Simulation summary

- Al<sub>3</sub>AsS<sub>3</sub> (No. 186): r2SCAN+rVV10 total magnetic moment per atom 0.00 μB/atom
- Mg12S23 (P3): DFT-HSE06 total magnetic moment per atom 0.00 μB/atom
- coesite (silicon(IV) oxide): DFT-r2SCAN total magnetic moment per atom 0.00 μB/atom
- Zr2ZnO (P63/mmc): DFT-r2SCAN total magnetic moment per atom 0.00 μB/atom
- Pt<sub>5</sub>AlTe<sub>2</sub> (No. 139): r2SCAN+D4 total magnetic moment per atom 0.00 μB/atom
- ordered In<sub>0.5</sub>Ga<sub>1.5</sub>O<sub>3</sub> (No. 146): DFT-r2SCAN total magnetic moment per atom 0.00 μB/atom
- Cs<sub>4</sub>ZnBeSn<sub>2</sub>Te<sub>8</sub> (No. 9): DFT-r2SCAN total magnetic moment per atom 0.00 μB/atom
- Zr<sub>5</sub>Zn<sub>3</sub> (No. 229): DFT-r2SCAN total magnetic moment per atom 0.00 μB/atom
- ordered Ga<sub>0.5</sub>Al<sub>0.5</sub>F<sub>3</sub> (No. 148): DFT-r2SCAN total magnetic moment per atom 0.00 μB/atom
- NaLa<sub>3</sub>In<sub>2</sub>Se<sub>8</sub> (No. 122): DFT-r2SCAN total magnetic moment per atom 0.00 μB/atom
- titanium(III) oxyfluoride (No. 14): r2SCAN+rVV10 (remark: the magnetic order is undecided) total magnetic moment per atom 0.33 μB/atom
- Na4Zn3(AsO4)3Cl (P-43n): DFT-r2SCAN total magnetic moment per atom 0.00 μB/atom